We ran r2SCAN on alumina (Pbca, No. 61) (T/K = 300) and found that its a-axis lattice thermal conductivity is 22 W/(m·K), its b-axis lattice thermal conductivity is 18 W/(m·K) and its κL along c is 18 W/(m·K). Measurements on Al2O3 (corundum, R-3c) find a thermal conductivity of 0.3 W/(cm K) (in the basal plane, 298 K). Measurements on Al2O3 (sapphire, R-3c) find a thermal conductivity of 35 W/(m K) (single crystal, along c, 311 K, high vacuum apparatus).